{"formula": "In-Ga-Zn oxide (amorphous, 2:1:3 metal atomic ratio)", "case": "Zn atom (bonded to 4 O; 2.99 Å from the defect) at an O vacancy holding two H (charge +2; as one H on metal and a hydroxyl; the missing O was bonded to 3 In and 1 Zn; nearest metals In at 2.0 Å, Zn at 2.3 Å, In at 2.4 Å, In at 2.8 Å and Zn at 2.8 Å)", "xc": "HSE06 on r2SCAN geometries", "remark": "such values missed their lab check; a learned potential made the glass", "quadrupole coupling C_Q of ⁶⁷Zn [MHz]": 27.9}